Formula & Symmetry & Case & Theory & Remark & Ionization potential (IP) [eV] \\
\hline
CdGa2GeO6 & C2/c & (001) surface, 10.5 Å film & r²SCAN & - & 7.24 \\
BaCrO4 & Pnma & (100) surface, 9.0 Å film & HSE & - & 6.69 \\
trigonal GaIrSrO6 & P312 & (11-20) face, 10.3 Å thick film & HSE & doubtful: this k-mesh is coarse for a metal & 6.85 \\
zirconium monotelluride (ZrTe) & - & 2D slab & HSE & doubtful & 3.87 \\
orthorhombic Sn2SrTe3 & Immm & (100) face, 9.1 Å thick film & BLYP & - & 3.97 \\
orthorhombic Al4GaPAs4 & Imm2 & (010) face, 10.0 Å thick film & HSE & - & 5.80 \\
Zn3MgTe4 & - & (11-20)-oriented slab, approx. thickness 11 Å, S instead of the outermost Te & HISS & - & 6.14 \\
orthorhombic antimony telluride (Sb2Te3) & Fdd2 & (110) face, 9.5 Å thick film & HSE & - & 4.75 \\